Ag2 Lu1 O4 Sc1 in No. 164
functional: r2SCAN
computed band gap: 2.5 eV

Hg4 Na6 Rb1 in No. 187
functional: r2SCAN
computed band gap: 0.0 eV

Ag2 Ga8 Rh1 in No. 12
functional: r2SCAN
computed band gap: 0.0 eV

Mg6ZrS8 in Fm-3m
functional: HSE06
computed band gap: 3.0 eV

F7 H1 Rb2 Ti1 in No. 11
functional: HSE06
computed band gap: 7.2 eV

Ir1 Sn1 Te1 in No. 14
functional: HSE06
computed band gap: 0.9 eV

MgSeO3·2H2O in No. 14
functional: HSE06
computed band gap: 6.4 eV

K1 Mn1 P1 in No. 129
functional: HSE06
computed band gap: 2.1 eV

C8H7N3O2 in No. 2
functional: HSE06
computed band gap: 3.7 eV

Ca1 Gd2 Po4 in No. 10
functional: HSE06
computed band gap: 0.9 eV

SrRuGa in P4/nmm
functional: r2SCAN
computed band gap: 0.0 eV

In1 Ru2 Sc1 in No. 123
functional: HSE06
computed band gap: 0.0 eV

Ba1 Cd2 O3 in No. 59
functional: HSE06
computed band gap: 1.7 eV

Mn3 Ni1 Pd4 in No. 69
functional: r2SCAN
computed band gap: 0.0 eV

C13H7F4N in No. 4
functional: r²SCAN+rVV10
computed band gap: 2.3 eV

As8 Se3 in No. 166
functional: HSE06
computed band gap: 0.0 eV

Fe1 P2 Ti6 in No. 189
functional: r2SCAN
computed band gap: 0.0 eV

Mn1 S8 Ta1 Tl6 in No. 215
functional: HSE06
computed band gap: 0.5 eV

Hg2 S1 Se2 Tl6 in No. 12
functional: r²SCAN+rVV10
computed band gap: 0.3 eV

Ba4Ti3O10 in I4/mmm
functional: HSE06
computed band gap: 3.2 eV

Au8 Sc1 Zn2 in No. 12
functional: r2SCAN
computed band gap: 0.0 eV

F4 Hg1 Sr1 in No. 123
functional: HSE06
computed band gap: 4.3 eV

TlBiMgBr6 in P-31c
functional: r²SCAN+rVV10
computed band gap: 3.3 eV

Ba2 Ga1 Ir1 N1 in No. 123
functional: r²SCAN+rVV10
computed band gap: 0.0 eV

Mn1 Sb1 Te3 in No. 62
functional: r²SCAN+rVV10
computed band gap: 0.0 eV

anti-Th3P4-type Tb4Bi3
functional: r²SCAN+rVV10
remark: 4f levels left out
computed band gap: 0.0 eV

Au1 Br2 Cl1 K4 in No. 10
functional: HSE06
computed band gap: 3.8 eV

V4O3F9 in P1
functional: r²SCAN+U
computed band gap: 1.4 eV

As1 Ca1 P2 in No. 2
functional: GW (G₀W₀@HSE06)
computed band gap: 0.6 eV

Cu1 Mn1 Na1 Se3 in No. 11
functional: HSE06
computed band gap: 0.0 eV

Na3Ca(BO3)2 in P-3m1
functional: HSE06
computed band gap: 0.0 eV

eriochalcite (CuCl2·2H2O)
functional: r²SCAN+rVV10
computed band gap: 1.5 eV